Calculated properties

| formula | space group | system | functional | mean distance to the nearest neighbour [Å] | distance between the film's outermost nuclei [Å] | shortest distance between two atoms [Å] |
|---|---|---|---|---|---|---|
| Rh<sub>5</sub>Pd (101) surface | No. 123 | 10.4 Å film | r²SCAN | 2.610 | 9.323 | 2.556 |
| TiMo | Pmmn | (100) surface, 8.9 Å film | r²SCAN | 2.603 | 6.873 | 2.522 |
| InCu<sub>3</sub>O<sub>2</sub> (010) surface | No. 64 | 11.0 Å film | r²SCAN | 1.914 | 9.796 | 1.797 |
| NbRu<sub>4</sub>CuAl<sub>4</sub> (010) surface | No. 38 | 6.3 Å film | r²SCAN | 2.557 | 4.426 | 2.515 |